Calculated properties

crystal & space group & theory & V/N [Å^3/atom] \\
\hline
V2FePtN & P4/mmm & r2SCAN & 11.9 \\